Simulation summary

TiMoS2Se2 (space group P-6m2)
functional: PBE+D3(BJ)
density of states within about 0.2 eV of the Fermi level: 0.375 states/eV per atom

WGeSi (space group I4mm)
functional: RPBE+SOC
density of states within about 0.2 eV of the Fermi level: 0.168 states/eV per atom
mean Fermi velocity: 4.633 10⁵ m/s

Zn6VTi (space group P4/mmm)
functional: PBE
density of states within about 0.2 eV of the Fermi level: 0.673 states/eV per atom
shear modulus (Hill average): 52.40 GPa
Young's modulus (Hill average): 135.3 GPa
elastic constant C11: 144.8 GPa
elastic constant C12: 90.20 GPa
elastic constant C13: 88.59 GPa

AlGaCo2 (space group P4/mmm)
functional: r2SCAN
density of states within about 0.2 eV of the Fermi level: 0.451 states/eV per atom
mean Fermi velocity: 2.542 10⁵ m/s